DFT results

HSE06 run on monoclinic HfO2 (P2_1/c), Ba at the Hf position neighboring N at the O position, in its lowest form at each charge (remark: not checked against measurements) finished: relaxation volume in charge state +2 with the Fermi level at the valence band maximum = 15.2 Å³, charge-state +2 relaxation volume, Fermi level pinned to the conduction band edge = 15.3 Å³
PBEsol ΔSCF on r2SCAN+rVV10 geometries run on bare wurtzite ZnO(10-10) surface, surface Zn atom (bonded to 3 O, and to O of the adsorbate; level with the adsorbate-free surface's top heavy atom; one of 4 alike) beside the adsorbed product of the step Ti(OiPr)4 → Ti(OiPr)3* + OiPr*, coverage 0.75 per nm² (remark: its lab check passed, but had no case like this; its calibration, in a metal, may not carry over; the product may have lower forms) finished: E_B(Zn 2p3/2) (adsorbate-free surface E_vac = 0, calibrated to one experimental line) = 1026.19 eV
rev-vdW-DF2 run on reaction Co(acac)2* → Co(acac)* + acac* on Si-terminated CoSi2(111) precovered with 6.1 Co per nm², 1.49 nm² cell, acac: acetylacetonate (remark: the barrier may be too high, as the path starts above the reactants' lowest state) finished: length of the breaking Co-O bond in the transition state = 2.12 angstrom, modulus of the imaginary harmonic frequency of the transition structure on a rigid slab = 48 cm-1, net Bader charge on the adsorbate in the activated complex = -0.63 e, ZPVE correction to the forward barrier height = -0.09 eV
HSE06 run on As dangling bond (back-bonded to two Ga) near the Al2O3/As-terminated GaAs(001) interface, 0.7 Å into the GaAs from interface 1, the upper As-terminated (001) face of GaAs against Al2O3, total charge -1, reaction: As-H + H in a bond of the channel → bare As + H2 (remark: one path at one site in one model; the bonds that change differ from those named; the H2 is bound to the site; an end point may not be fully relaxed; not checked against measurements) finished: energy of the initial state relative to the neutral dangling bond alone, H2 in the gas and an electron at the conduction edge of GaAs = -1.53 eV
rev-vdW-DF2 run on solid Ga(C7H14NOS)3 (C7H14NOS has SMILES CC(C)N(C(=O)[S-])C(C)C), molecular crystal, space group P-1, 2 formula units per primitive cell, hypothetical packing copied from the In analogue finished: ⟨Ga–O⟩ = 2.287 angstrom, ⟨Ga–S⟩ = 2.344 angstrom, shortest intermolecular O···H distance = 2.30 angstrom, closest intermolecular H···H contact = 2.18 angstrom, shortest intermolecular C···H distance = 2.78 angstrom, shortest intermolecular Ga···C distance = 4.04 angstrom
r2SCAN molecular dynamics run on Mo(110), with half a layer of O in threefold hollows (2×1), then modified (added F: 7.2 per nm²), recoil ejection of F from the surface, kick along the outward normal to the F atom, which has 3 F-Mo bonds to the surface and lies 0.02 Å below the highest atom, 1.12 nm² cell at 0 K, one trajectory after a recoil of 5.287 eV finished: strongest attractive force pulling the fluorine atom back towards the surface = 2.97 eV/Å, F height change z − z_0 at the peak restoring force = 0.54 angstrom, angle between the flight direction and the surface normal as the F comes clear = 7 °, lateral kinetic energy of the F atom as it clears the surface = 0.01 eV, E_kin of the slab at the instant the ejected F clears the surface = 0.21 eV, maximum substrate atom displacement at the moment of F escape = 0.21 angstrom
r²SCAN run on amorphous InGaZnO4, O atom (bonded to 2 In, 1 Ga and 1 Zn; 3.65 Å from the defect) at an O vacancy holding one H (charge -1; as H on metal; the missing O was bonded to 1 In, 1 Ga and 1 Zn; nearest metals Ga at 1.7 Å, Zn at 1.7 Å, In at 2.4 Å, Ga at 2.6 Å and In at 2.9 Å) (remark: not checked against measurements; a learned potential made the glass; it may ionize in a larger cell; metals trap two of the electrons, and in HSE06 such forms are almost never as stable as charge +1; without the cell's charged background, about 0.2 eV higher per unit of positive charge; with the core hole its sign may differ) finished: initial-state O 1s binding energy relative to the average for oxygen in the defect-free film = -0.11 eV, change in the atom's initial-state O 1s binding energy on introducing the defect = -0.16 eV
RPBE on rescaled rev-vdW-DF2 geometries run on Sc substituted for one N atom 2.1 Å below the TiN(100) surface, Sc relaxes off the site (remark: the same calculation in rev-vdW-DF2 missed its lab check on pure metals; run without spin, though it may be magnetic; metastable, as a structure with a displaced host atom lies over 1 eV lower) finished: Sc-for-N substitution energy vs. solid Sc (Sc source) and NH3(g) less 3/2 H2 (N sink) = 9.72 eV, impurity segregation energy, E(this site) − E(same site type 4.3 Å deep) = 0.43 eV
r2SCAN on HSE06 geometries run on baddeleyite (ZrO2), Nb at the Zr position neighboring Y at the Zr position, charge -1, spin 1/2, about C1 symmetry, nucleus: Y with 7 O at 2.18 to 2.37 Å, part of the defect, 3.33 Å from the atom with the most spin finished: Voronoi spin population of the atom = 0.000 electrons
r2SCAN+rVV10 run on RuO4 on α-cristobalite SiO2 (101) with 4.9 F per square nanometre, coverage 0.61 per nm², intact finished: adsorbate net charge from Bader analysis = 0.00 e, change in vacuum level on adsorption = -0.06 eV
LAK on r2SCAN geometries run on amorphous indium-gallium oxide (1:2 In:Ga), O atom (neighbours Ga at 1.88 Å (which has 4 O), Ga at 1.99 Å (4 O), In at 2.21 Å (4 O); 5.85 Å from the defect) at an O vacancy holding one H (charge 0; as H on metal; the missing O was bonded to 4 In; nearest metals In at 2.0 Å, In at 2.3 Å, In at 2.4 Å, Ga at 3.4 Å and Ga at 3.6 Å) (remark: not checked against measurements; a learned potential made the glass; it may ionize in a larger cell; this form is never the stable one in HSE06) finished: isotropic hyperfine interaction constant of the ¹⁷O nucleus = -100 MHz, ¹⁷O HFC tensor principal value of least magnitude = -96.0 MHz, ¹⁷O hyperfine principal value (intermediate in magnitude) = -96.0 MHz, largest-magnitude principal value of the ¹⁷O hyperfine tensor = -108 MHz
r²SCAN run on a-InGaZnO (In:Ga:Zn = 1:3:6), O atom (bonded to 1 Ga and 2 Zn; 2.52 Å from the defect) at interstitial H (charge -1; as a hydroxyl; nearest metals Ga at 2.3 Å, Zn at 2.3 Å, Zn at 2.6 Å, Zn at 2.7 Å and Zn at 2.8 Å) (remark: such values missed their lab check; a learned potential made the glass; metals trap two of the electrons, and in HSE06 such forms are almost never as stable as charge +1) finished: ¹⁷O NMR quadrupolar coupling parameter C_Q = 4.48 MHz, quadrupolar asymmetry parameter η_Q = 0.80